r²SCAN+rVV10 run on C24H38N4NiO4P2S4 (space group P-1, #2) finished: electrons per atom (filled shells, S 3p) = 4.6, band centre from the valence band top (filled shells, S 3p) = -2.26 eV
r2SCAN meta-GGA run on MgH4C4O6 (space group I222) finished: nearest neighbours (H–O) = 0.98 Å, nearest neighbours (H–C) = 1.09 Å, nearest neighbours (C–O) = 1.25 Å, nearest neighbours (Mg–O) = 2.04 Å
r²SCAN+rVV10 run on CdInPuCl6 (space group P-31c, #163) finished: volume = 30.7 Å³/atom
r2SCAN meta-GGA run on V3GaCN (space group P-3m1) finished: field gradient Vzz (Ga) = -13.6 ×10²¹ V/m², field gradient's asymmetry (Ga) = 0.06, quadrupole coupling size (Ga) = 56.3 MHz, highest NQR line (Ga) = 28.1 MHz, field gradient Vzz (C) = 0.26 ×10²¹ V/m², field gradient's asymmetry (C) = 0.30